4H-carborundum, Ti_Si-O_C pair, 4H polytype, charge 0, on the C site with 4 Si at 1.88 to 1.90 Å and the Si site with 4 C at 1.88 to 1.89 Å, atom: Ti with 3 C at 2.00 to 2.24 Å and 1 O at 2.10 Å, part of the defect
functional: HSE06 ΔSCF on r2SCAN geometries
remark: such values missed their lab check, which had only other elements; the ground state's spin is unsure
Ti 2p core-level binding energy shift relative to substitutional Ti on the Si site in charge state 0: -0.60 eV